According to PBEsol on HSE06 geometries, Zr on Y's site next to a vacancy of Y in cubic Y2O3 (Ia-3) (charge -1, spin 1/2, on the Y site with 6 O at a mean 2.28 Å and the Y site with 6 O at a mean 2.28 Å, about C1 symmetry, nucleus: Y with 6 O at 2.23 to 2.32 Å, 2.3 Å from the atom with the most spin) (remark: this charge is never the stable one; the isotropic part lacks core polarization) has a ⁸⁹Y isotropic hyperfine coupling constant of 5.42 MHz and an anisotropic ⁸⁹Y hyperfine parameter b (A∥ = a + 2b) of -0.43 MHz.